{"formula": "pristine p(2×2)-reconstructed Ge(100) with buckled dimers", "case": "As atom (bonded to 3 H, and to Ge of the surface) of intact adsorbed AsH3, adsorbed at an areal density of 0.78/nm²", "xc": "r2SCAN ΔSCF on r2SCAN+rVV10 geometries", "remark": "its lab check passed, but had no case like this; its calibration, in a metal, may not carry over; at best metastable, as a reacted form is lower", "core-level As 3d5/2 binding energy (from the vacuum level of the adsorbate-free surface, calibrated to one measured line) [eV]": 48.26}
{"formula": "bare, unpassivated (110) InAs", "case": "surface As atom (bonded to 3 In, and to Si of the adsorbate; 0.3 Å below the adsorbate-free surface's top heavy atom) beside the adsorbed product of the step SiMe3(NMe2) → SiMe3* + NMe2*, adsorbed at an areal density of 0.64/nm²", "xc": "PBEsol ΔSCF on r2SCAN+rVV10 geometries", "remark": "its lab check passed, but had no case like this; its calibration, in a metal, may not carry over; the product may have lower forms", "core-level As 3d5/2 binding energy (from the vacuum level of the adsorbate-free surface, calibrated to one measured line) [eV]": 45.62}
{"formula": "hydroxyl-covered monoclinic HfO2(001) with a bridging OH density of 7.6 × 10¹⁴ cm⁻²", "case": "As atom (bonded to 3 H, and to Hf of the surface) of intact adsorbed AsH3, adsorbed at an areal density of 0.95/nm²", "xc": "PBEsol ΔSCF on r2SCAN+rVV10 geometries", "remark": "its lab check passed, but had no case like this; its calibration, in a metal, may not carry over", "core-level As 3d5/2 binding energy (from the vacuum level of the adsorbate-free surface, calibrated to one measured line) [eV]": 48.02}
{"formula": "bare, unpassivated (110) GaAs", "case": "surface As atom (bonded to 3 Ga, and to Al of the adsorbate; 0.1 Å below the adsorbate-free surface's top heavy atom; one of 2 alike) beside the adsorbed product of the step AlMe3 → AlMe2* + Me*, adsorbed at an areal density of 0.74/nm²", "xc": "r2SCAN ΔSCF on r2SCAN+rVV10 geometries", "remark": "its lab check passed, but had no case like this; its calibration, in a metal, may not carry over; the product may have lower forms", "core-level As 3d5/2 binding energy (from the vacuum level of the adsorbate-free surface, calibrated to one measured line) [eV]": 45.61}